At the r2SCAN level, a vacancy of Sr next to interstitial H in tetragonal SrTiO3 (I4/mcm) (charge -1, atom: Sr with 12 O at 2.67 to 2.86 Å, 3.9 Å from the defect) shows a ground-state Bader charge of Sr of 1.63 e and a change in Sr Bader charge relative to the perfect crystal of 0.00 e.
According to r2SCAN+rVV10, an isolated Sr atom on unsupported graphene with a 21.8° tilt GB made up of five- and seven-membered rings (where it lands) has a QTAIM charge of Sr of 1.52 e, a Hirshfeld moment on Sr of 0.00 μ_B, a net spin moment of 0 μ_B and a shortest Sr-C distance of 2.60 Å.
According to r2SCAN+rVV10, lone strontium atom on a free-standing one-layer h-BN membrane with a 21.8° pentagon/heptagon tilt grain boundary of the B-B bonded type (where it lands from below) has a QTAIM charge of Sr of 0.86 e, a Hirshfeld moment on Sr of 0.57 μ_B, a net spin moment of 0 μ_B and a shortest Sr-B distance of 2.67 Å.
According to r2SCAN on r2SCAN+rVV10 geometries, a Sr atom (bonded to 10 C) of gaseous bis(cyclopentadienyl)strontium (SrCp2) (isolated molecule) has a Bader charge on Sr in the ground state of 1.53 e and a final-state partial charge on Sr from Bader analysis, including the charge of the core hole of 1.97 e.
According to r2SCAN, Sr_i in a-SiN:H ([H] = 20 at.%) (charge 0, mean over cells) (remark: the glass is a bond-switching model; the guest binds to a flaw of the glass in some cells) has a Bader charge of Sr in the initial-state minimum before the hop of 1.60 e, an initial-state total magnetic moment for migration of 0 μ_B, a minimum Sr–neighbour separation at the beginning of the migration path of 2.45 Å and a strain energy of the glass in the initial state of migration of 5.18 eV.
According to r2SCAN, one excess Sr atom in organosilicate low-k dielectric (SiCOH) with 1/4 of bridges as CH2 (charge +1, mean over cells' lowest sites) (remark: the glass is a bond-switching model) has a QTAIM charge of Sr of 1.24 e and a net spin moment of 1 μ_B.
According to r2SCAN+rVV10, Sr/1T-SnS2 monolayer with one upper-face S monovacancy (one Sr atom, no substrate) (where it lands from below) has a QTAIM charge of Sr of 1.57 e, a Hirshfeld moment on Sr of 0.00 μ_B, a net spin moment of 0 μ_B and a shortest Sr-S distance of 2.71 Å.
According to r2SCAN, Sr interstitial in a-SiO2 (charge +2, mean over cells) (remark: a learned potential made the glass) has a QTAIM charge of Sr at the transition state of migration of 1.76 e, a transition-state total magnetic moment for migration of 0 μ_B, a nearest-neighbor distance of Sr at the transition state of migration of 2.48 Å and a strain energy of the glass at the transition state of migration of 1.48 eV.